First-principles data

Within r2SCAN molecular dynamics, a primary Hf recoil in hafnium oxide (HfO2) (baddeleyite-type monoclinic phase, a < b < c, β = 99°, 7 O neighbours, 192 atoms at 0 K, PKA launched ≈3° from [-100], at 46° to the closest bond vector, impact parameter 0.9 Å to the O atom 3.4 Å along the path) (remark: this method missed its lab check in oxides) is found to have a displacement threshold energy Ed for creating a stable defect of any kind of 44.8 eV and a threshold displacement energy for Frenkel pair formation (not necessarily involving the struck atom) of 44.8 eV. Within rev-vdW-DF2, Co_5 cluster on β-Si3N4(10-10) with 4.5 NH2 and 4.5 NH groups per nm² (most stable configuration found, no reaction with the surface) (remark: the same calculation in r2SCAN+rVV10 missed its lab check; rests on an intact structure that is metastable against reacting with the surface) is found to have a formation energy per atom relative to the bulk metal of 2.08 eV, an Eb/n relative to isolated gas-phase atoms (positive = bound) of 3.09 eV and an energy cost of dividing into two surface-bound clusters with 3 and 2 atoms of 2.98 eV. A (100)-oriented surface of iridium oxide (IrO2) [P42/mnm, No. 136] (rutile phase, relaxed 1×1 slab, thickness 18.0 Å, interlayer spacing at the cut 0.53 Å, O termination on both faces, Ir at a depth of 0.92 Å from the outermost atom) was studied in r²SCAN (remark: r2SCAN probably overstates the clean faces' magnetism), where its vertical shift from the bulk lattice site (positive towards the vacuum) equals 0.01 Å, its in-plane displacement from the bulk position equals 0.05 Å, its q_Bader equals 1.69 e, its minimum Ir-O distance equals 1.931 Å and its atomic magnetic moment equals 0.48 μ_B. The carbon-carbon pair (C_{O}–C_{O}) in m-zirconia (charge +1, spin 1/2, on the O site with 3 Zr at a mean 2.09 Å and the O site with 3 Zr at a mean 2.09 Å, about C1 symmetry, nucleus: Zr with 6 O at 2.04 to 2.29 Å and 1 C at 2.36 Å, 3.27 Å from the atom with the most spin) was studied in DD-PBE0 on HSE06 geometries (remark: not checked against measurements), where its quadrupolar coupling constant of ⁹¹Zr equals -26.5 MHz. Within HSE06 ΔSCF on r2SCAN geometries, the indium-nitrogen pair (In_{Zn}–N_{Se}) in zinc-blende ZnSe (charge 0, atom: In with 1 N at 2.12 Å and 3 Se at 2.64 to 2.65 Å, part of the defect) (remark: such values missed their lab check, which had only other elements) is found to have an In 3d core-level shift with respect to In_Zn in the +1 charge state of -0.60 eV. Within HSE06 on r2SCAN geometries, an O atom (bonded to 2 Ga and 1 Zn; 3.27 Å from the defect) at an O vacancy (charge +2; the missing O was bonded to 3 Ga; nearest metals Ga at 2.2 Å, Ga at 2.4 Å, Ga at 2.5 Å, Ga at 2.5 Å and Ga at 2.8 Å) in amorphous Ga-Zn oxide (Ga:Zn = 5:1) (remark: such values missed their lab check; a learned potential made the glass; includes a lasting rearrangement of the glass) is found to have a ¹⁷O C_Q of 6.03 MHz. Within B3LYP-D4/C-PCM, the aqueous cleavage of the Si-Si bond of Si(OH)3-SiH2PH2 (a cluster model of phosphorus-doped silicon) by OH⁻ (3 further explicit waters, etchant at 1 mol/L, associative path) (remark: this method missed its lab check) is found to have a free-energy increase ΔG at 25 °C between the two states identified by ωB97M-V as setting the barrier of 66.1 kJ mol⁻¹. a 5-atom Zn cluster on bare MgO(100) (lowest form found, unreacted with the surface) was studied in r2SCAN+rVV10 (remark: this method missed its lab check; a larger cell may hold a lower, longer shape), where its Eb = [n E_adatom/slab − E_cluster/slab − (n − 1) E_slab]/n equals 0.32 eV, its reaction energy for cluster(N) → cluster(N−1) + isolated adatom, all adsorbed equals 0.34 eV, its formation energy per atom relative to the bulk metal equals 1.07 eV, its Eb/n relative to isolated gas-phase atoms (positive = bound) equals 0.62 eV and its energy cost of dividing into two surface-bound clusters with 3 and 2 atoms equals 0.94 eV. Within r2SCAN+rVV10, Pca2₁ Hf0.5Zr0.5O2 with 3.12% Mg on cation sites, compensated by vacancies on 1.56% of O sites ((001) film, εxx = εyy = +3%, single SQS cell (Zr16Hf15MgO63)) is found to have an average polar distortion amplitude per anion, measured from the fluorite positions of 0.228 Å. a single silicon vacancy near the boundary between SiO2 and (110) Si0.75Ge0.25 epitaxially strained to Si (6.7 Å into Si0.75Ge0.25 from interface 1, site bonded to 2 Ge + 2 Si, EF at the Si0.75Ge0.25 VBM, against Si) was studied in r²SCAN (remark: one site in one model; not checked against measurements), where its ΔEf, charge state +1 equals 3.76 eV, its ΔEf, charge state 0 equals 3.39 eV, its ΔEf, charge state -1 equals 3.70 eV, its ΔEf, charge state -2 equals 4.31 eV and its ΔEf, charge state -3 equals 5.33 eV. Within TASK on r2SCAN geometries, MgZnO2 (Pmc21) with Ge on 3.12% of the Zn sites (6.6×10²⁰ cm⁻³) (ordered alloy, periodic array of neutral dopants, at the undoped r2SCAN lattice, site symmetry m, no spin-orbit coupling) (remark: not checked against measurements; another form is close in energy, and other methods may prefer it) is found to have a change in VBM energy due to doping, with the host atom cores as reference of 0.000 eV, a VBM spectral weight of 91 %, a Ge contribution to the valence band maximum of 0.0 %, a CBM shift upon doping, with host-core alignment of 0.162 eV, a spectral weight PKm(k) of the conduction band edge state of 88 % and a CBM weight on Ge of 3.5 %. Silver substituting for hafnium (Ag_{Hf}) in CdI2-type hafnium disulfide was studied in r2SCAN+rVV10 (remark: this charge state isn't settled), where its net atomic charge of Ag from Bader analysis, defect charge state -1 equals 0.62 e.